Compound  Space group  Case  Functional  Work function [eV]  experiment
4H-Ag  P63/mmc  (11-20) face, 5.7 Å thick film  r2SCAN+D3(BJ)  4.1  Ag (Fm-3m): work function = 4.52 eV
Ba4AsSe2  Cmcm  (010) face, 15.1 Å thick film  HSE12s  2.4  -
Hf3ZrCN2  R3m  (11-20) face, 4.8 Å thick film  r2SCAN  3.3  -
Ru4Ir4Ni  I4/mmm  (001) surface, 3.8 Å film  PBEsol  5.4  -